- Tl2UI4F2 (space group C2/m): r2SCAN+U shifted to the HSE06 gap n(0) 2.04, ion-clamped dielectric constant 4.17, RI at 589 nm 2.11, long-wavelength refractive-index anisotropy 0.126, optical anisotropy Δn (589 nm) 0.148, Abbe number V_d 20